CuGe3V12 (space group Pmmm) / r²SCAN / vanadium 3d occupation number per atom 4.0 / centroid of the occupied V 3d PDOS (EF = 0) -1.58 eV / copper 3d occupation number per atom 9.6 / centroid of the occupied Cu 3d PDOS (EF = 0) -3.78 eV / germanium 4s occupation number per atom 1.3 / centroid of the occupied Ge 4s PDOS (EF = 0) -9.72 eV
MgV2(PO4)2(OH)2 (space group P-1) / r²SCAN+U / oxygen 2p occupation number per atom 5.1 / centre of gravity of the occupied O 2p states with respect to the top of the valence band -4.51 eV